Simulation summary

With HSE06 on r2SCAN geometries, we obtain for a Ga atom (bonded to 4 O; 3.94 Å from the defect) at an O vacancy holding one H (charge -1; as H on metal; the missing O was bonded to 2 In and 2 Zn; nearest metals In at 1.5 Å, In at 2.1 Å, Zn at 2.5 Å, Zn at 2.6 Å and Ga at 3.9 Å) in underdense amorphous InGaZnO4 of density 5.24 g/cm³ (remark: such values missed their lab check; a learned potential made the glass; metals trap two of the electrons, and in HSE06 such forms are almost never as stable as charge +1) a quadrupole coupling C_Q of ⁷¹Ga of 11.7 MHz.